Computed values

orthorhombic BaHo2O4 (No. 62), temp. 600 K by r²SCAN -> lattice contribution to the thermal conductivity parallel to a 2.5 W/m·K, LTC along the b-axis 4.8 W/m·K, lattice thermal conductivity along the c axis 2.2 W/m·K
RbSmP4O12 (C2/c), at 600 K by r²SCAN -> lattice component of thermal conductivity (κl) 0.99 W/m·K, isotopically pure lattice thermal conductivity 0.99 W/m·K, polycrystalline lattice thermal conductivity (100 nm grain size) 0.95 W/m·K, phonon thermal diffusivity 0.38 mm²/s, volumetric heat capacity at constant volume 2.57 MJ/(m³ K), heat-capacity-weighted anharmonic phonon linewidth as a percentage of frequency 6.2